## amorphous SiO2 with 4.1 OH per nm², reaction O-H* + Mo(NtBu)2(NMe2)2 → O-Mo(NtBu)2(NMe2)* + HNMe2 (Mo(NtBu)2(NMe2)2 = bis(tert-butylimido)bis(dimethylamido)molybdenum) at a full inhibitor layer of acetic acid (bound by AcOH + OH* → C2H3O2* + H2O; 3.4 per nm²), less one molecule per cell,, 1.45 nm² cell, gas at 10 Pa
transition-state theory on r2SCAN+rVV10 results
remark: not checked against measurements; an unconfirmed saddle; one patch of a glass that a learned potential made; the slab has a lower form; with estimated vibrations
Arrhenius activation energy at 250 °C, relative to the adsorbed state: 0.06 eV
log10 of the forward prefactor in s⁻¹ at 250 °C, with the adsorbed state as the initial state: 12.4
log10 of the surface reaction rate constant relative to the adsorbed state, k in s⁻¹, T = 250 °C: 11.8
log10(k_rev/s⁻¹) at 250 °C: 10.9
base-10 logarithm of the reactive sticking coefficient, 250 °C: -0.2